Ca2Pd2In (C2/c) by DFT-PBEsol → volume 22.3 Å³ per atom
monoclinic B4Pd5Pt (C2, monoclinic) by DFT-HSE06 → volume 11.9 Å³ per atom
Cu2ScAlS2Se2 (C2) by PET-OMat-S (machine-learned potential) → volume 21.5 Å³ per atom
tetragonal ClCs2GaH4 (P4/mmm, tetragonal) by DFT-HSE06 → volume 27.5 Å³ per atom
monoclinic Mn2NbNiTa2 (C2/m, monoclinic) by DFT-r2SCAN → volume 14.2 Å³ per atom
cubic Ca6FNSiSn (F-43m, cubic) by r2SCAN+SOC → volume 22.5 Å³ per atom
orthorhombic Hf3Pt2Sc (Pmc21, orthorhombic) by DFT-r2SCAN → volume 20.2 Å³ per atom
monoclinic GeHfNiSi (Pm, monoclinic) by PET-OMat-S (machine-learned potential) → volume 15.2 Å³ per atom
monoclinic Nb2S6W (C2/m, monoclinic) by rVV10 → volume 19.9 Å³ per atom
Cs2VF4 (I4/mmm) by PET-OMat-S (machine-learned potential) (remark: not the ground state) → volume 20.2 Å³ per atom
cubic Ni3Ti5 (Im-3m, cubic) by DFT (LDA) → volume 13.2 Å³ per atom
tetragonal Cu4RuY5 (P4/mmm, tetragonal) by MACE-MPA-0 (machine-learned potential) → volume 21.1 Å³ per atom
PdPtS4 (Fdd2) by DFT-r2SCAN → volume 17.8 Å³ per atom
Li2CdSiSe4 (I-42m) by rev-vdW-DF2 → volume 24.0 Å³ per atom
SrPtZn (P-62m) by DFT-r2SCAN → volume 21.9 Å³ per atom
AgBrCl (Cm) by rVV10 → volume 26.2 Å³ per atom
cubic IrSr2 (Fm-3m, cubic) by PET-MAD-S 1.6 (machine-learned potential) → volume 31.2 Å³ per atom
orthorhombic Bi2GaHf2TaZr3 (Amm2, orthorhombic) by DFT-r2SCAN → volume 21.8 Å³ per atom
hexagonal PtSbSr (P-6m2, hexagonal) by DFT-PBEsol → volume 26.0 Å³ per atom
tetragonal CeGe2Ni2 (I4/mmm, tetragonal) by PET-OMat-S (machine-learned potential) → volume 16.7 Å³ per atom
orthorhombic Al4CoNiPt4 (Amm2, orthorhombic) by DFT-r2SCAN → volume 13.7 Å³ per atom
rhombohedral Fe5Pt (R-3m, rhombohedral) by MACE-MPA-0 (machine-learned potential) (remark: not the ground state; doubtful: it relaxed to a cell whose proportions differ from the given one's by over 8%) → volume 15.0 Å³ per atom
orthorhombic CrV (Imma, orthorhombic) by DFT-PBEsol → volume 11.9 Å³ per atom
monoclinic LaNi2O5Y (Pm, monoclinic) by DFT-r2SCAN → volume 12.3 Å³ per atom